Calculated properties

At the MS-PBEl level, B4N2PAs (P3m1) shows an energy of formation of 0.0 eV/atom.